When Li$_{6}$MgO$_{4}$ (lithium magnesium oxide) (No. 186) is calculated with PBE+D3(BJ), the hole mass (harmonic mean over directions) is 1.484 m_e.
When unstrained AlSb (zincblende, F-43m) is measured, the hole mass is 0.4 m_e (300 K). When AlSb (aluminum antimonide) (-1.5% isotropic strain within the (110) plane) is calculated with mBJ, the hole mass (harmonic mean over directions) is 0.229 m_e.
We ran PBE+D3(BJ) on beta-PbO (No. 57) (under +6.75% shear between [001] and [100]) (remark: doubtful) and found that its hole mass (harmonic mean over directions) is 1.732 m_e.
We ran r2SCAN on Ag5PS4Cl2 (Amm2) (+3% uniaxial strain along [001]) and found that its hole mass (harmonic mean over directions) is 1.256 m_e.
We ran GLLB-SC on Zn$_{3}$S$_{2}$Se (No. 119) (-1.5% isotropic strain within the (001) plane) and found that its hole mass (harmonic mean over directions) is 0.370 m_e.
When ordered Sb$_{2}$Se$_{1.5}$Te$_{1.5}$ (No. 31) (-1% isotropic strain within the (010) plane) is calculated with PBE+D3(BJ) (remark: doubtful: the gap is so narrow that the bands may be inverted), the hole mass (harmonic mean over directions) is 0.951 m_e.
We ran mBJ on PbSi$_{5}$N$_{8}$ (No. 166) (remark: doubtful) and found that its hole mass (harmonic mean over directions) is 1.043 m_e.
When CsPbF3 (Pm-3m) (on the lattice of CsCaF3) is calculated with WC, the hole mass (harmonic mean over directions) is 0.202 m_e.
We ran revPBE on ScSr$_{2}$S$_{3}$F (No. 107) (P = 3 GPa) (remark: doubtful) and found that its hole mass (harmonic mean over directions) is 0.561 m_e.
We ran PBEsol on ordered Ga$_{0.875}$Al$_{0.125}$P (No. 156) (-1% isotropic strain within the (0001) plane) and found that its hole mass (harmonic mean over directions) is 0.283 m_e, its energy relative to the unstrained cell is 2.754 meV/atom and its mean in-plane stress, positive in tension is -2.075 GPa.
We ran GFN1-xTB (tight binding) on ordered W$_{0.25}$Mo$_{0.75}$S$_{2}$ (No. 187) (-0.5% isotropic strain within the (0001) plane) (remark: doubtful: it relaxed to a cell whose proportions differ from the given one's by over 8%) and found that its hole mass (harmonic mean over directions) is 0.878 m_e, its energy relative to the unstrained cell is 0.561 meV/atom and its mean in-plane stress, positive in tension is -1.032 GPa.
When ordered Ga$_{0.5}$Al$_{0.5}$N (No. 156) (same cell size and shape as InAlN$_{2}$) is calculated with r2SCAN, the hole mass (harmonic mean over directions) is 0.537 m_e.
We ran LDA on YAlN2 (P-6m2) and found that its hole mass (harmonic mean over directions) is 0.262 m_e.
When Sc$_{3}$Y$_{2}$Al$_{3}$N$_{8}$ (scandium yttrium aluminum nitride) (No. 8) (same cell size and shape as Sc$_{3}$In$_{2}$Al$_{3}$N$_{8}$) is calculated with LDA, the hole mass (harmonic mean over directions) is 0.460 m_e.
When LaBiAl$_{2}$O$_{6}$ (lanthanum bismuth aluminum oxide) (No. 164) is calculated with PBEsol, the hole mass (harmonic mean over directions) is 1.905 m_e, the shear modulus (Hill average) is 34.52 GPa, the Young's modulus (Hill average) is 96.58 GPa, the elastic constant C11 is 164.8 GPa and the elastic constant C12 is 149.8 GPa.
When La$_{2}$TaNbO$_{8}$ (lanthanum tantalum niobium oxide) (No. 3) is calculated with LAK, the hole mass (harmonic mean over directions) is 1.971 m_e.